BaSnS2 (P21/m) by PBEsol (remark: doubtful) → static εr 37.8
NaLa2TaS4O2 (P1) by HSE06 → computed lowest direct bandgap 2.473 eV
LaAuPd2 (R3m) by HSE06 → computed energy band gap 0.00 eV
Sr4Au4AsP3 (Imm2) by PBEsol → volumetric mass density 7.471 g/cc, mean NN distance 2.624 Å, a 6.000 Å, lattice constant b 12.57 Å, lattice parameter c 7.701 Å, mean separation ⟨d⟩ between phosphorus and its 2 closest neighbors 2.386 Å